Calculated properties

He migration by the interstitial mechanism in RuSi (space group Pm-3m) was studied in DFT (r2SCAN) (remark: not checked against measurements; the barrier differs much at the rougher settings that chose the path), where its migration energy for three-dimensional diffusion excluding zero-point energy equals 0.62 eV and its 3D migration energy barrier E$_{m}$ with zero-point correction equals 0.56 eV.
Within optB88-vdW//rev-vdW-DF2, the SiH$_{3}$N(CH$_{3}$)$_{2}$* → SiH$_{2}$N(CH$_{3}$)$_{2}$* + H* step on Si-terminated t-MoSi$_{2}$(112) at a CO precoverage of 8.1 nm⁻² (1.24 nm² cell) (remark: the same calculation in rev-vdW-DF2 missed its lab check on clean surfaces' barriers; the surface itself rearranges; the layer rearranges into a lower form than its reference; the layer has a lower arrangement that the search missed; counts from the reactant's rearranged layer; the top may be too high, as its layer is in a higher form than the reactant's; may include a further rebuilding of the surface; only an estimate, as no saddle converged) is found to have a transition-state energy relative to the adsorbed reactant of 1.01 eV.